First-principles data

formula; space group; case; method; result; experiment
hexagonal B8Mo2Sc3Tl2; No. 187; -; r2SCAN; calculated electronic band gap 0.00 eV; -
monoclinic Al2GeO5; No. 15; -; r2SCAN; bulk modulus 236 GPa; -
Ti(PO3NH3)(PO4); P3; -; r2SCAN+D4; "calculated density 2.61 g/cm3; energy relative to the most stable decomposition products -6 meV per atom"; -
orthorhombic Ga2Pt3Si4; No. 59; (021) face; r2SCAN; E_vac − EF 4.81 eV; -
tetragonal MgNiO2; No. 123; start: r²SCAN; spin-polarised G0W0@r2SCAN; r²SCAN-based G₀W₀ offset of the lowest unoccupied d level above the conduction band edge 0.00 eV; -
tetragonal O4Tl2U; No. 139; -; r2SCAN; calculated min. direct gap 1.81 eV; -
triclinic O19Ti10; No. 2; -; r2SCAN; "calculated density 4.27 g/cm3; energy relative to the most stable decomposition products 5 meV per atom; cohesive energy Ec 6.77 eV/atom; DOS at EF 0.24 per eV per atom"; O19Ti10 (phase not stated): cohesive energy 6.5508 eV per atom (0 K)
monoclinic In2O40Sn19Sr19; No. 5; -; HSE06+D3; calculated electronic band gap 0.66 eV; -
SrB2Se4; Cccm; -; r2SCAN; magnetization M 0.00 μB/atom; -
tetragonal Ca3Mg2O12Si2W; No. 142; -; r2SCAN; magnetization M 0.00 μB/atom; -
tetragonal Hf4Te3; No. 139; -; r2SCAN+rVV10; magnetization M 0.00 μB/atom; -
orthorhombic F2O3Ti2; No. 65; (110) face; r2SCAN+U+rVV10; surface energy 0.79 J/m²; -
orthorhombic ordered Fe2Ga0.5Al2.5; No. 47; -; r2SCAN; magnetization M 0.00 μB/atom; -
triclinic O32Sb2Sn23Sr7; No. 1; -; HSE06; "calculated band gap including spin-orbit coupling 1.21 eV; calculated density 5.59 g/cm3; energy relative to the most stable decomposition products 117 meV per atom"; -
hexagonal Ni2SbZr; No. 194; -; r2SCAN, quasi-harmonic to first order; thermal expansion coefficient along the c axis at 300 K calculated with r2SCAN 17.1 10⁻⁶/K; -
tetragonal Ge2Ni4Sc; No. 136; (211) face, spin-paired calculation; r2SCAN; surface energy 1.68 J/m²; -
orthorhombic Cu2SnTe3; No. 44; -; r2SCAN+rVV10; "calculated density 6.16 g/cm3; energy relative to the most stable decomposition products 18 meV per atom; cohesive energy Ec 3.36 eV/atom; DOS at EF 0.07 per eV per atom"; Cu2SnTe3 (tetragonal): density 6.21 g/cm³
Ni2ZnGa; Fm-3m; (111) surface, no spin; r2SCAN; surface energy 1.78 J/m²; -
monoclinic O2Sc2Te; No. 11; -; r2SCAN+rVV10; formation enthalpy -3.11 eV/atom; -
Sr3Se2Br2; R-3m; -; r2SCAN+rVV10; "modulus of rigidity (G) 14 GPa; elastic modulus 34 GPa"; -
triclinic BiSe6Sn5; No. 2; -; rev-vdW-DF2; formation enthalpy -0.41 eV/atom; -
orthorhombic GeNNb2; No. 63; (001) face; r2SCAN; surface energy 1.16 J/m²; -
tetragonal KPt4Si4; No. 97; -; r2SCAN; formation enthalpy -0.75 eV/atom; -
tetragonal MgN31Pm31S; No. 107; -; r2SCAN; formation enthalpy -1.67 eV/atom; -